Computed values

Mg4As2N (space group I4/mmm, tetragonal) by phonons alone in r2SCAN, at 300 K -> electron MFP at 300 K from r²SCAN 4.0 nm
TcOsAl2 (space group P4/mmm, tetragonal) by phonons alone in r2SCAN, at 300 K -> electron MFP at 300 K from r²SCAN 8.8 nm